NaCa2SnH [P4/mmm] by r2SCAN+rVV10 → net spin moment 0.0 μ_B/atom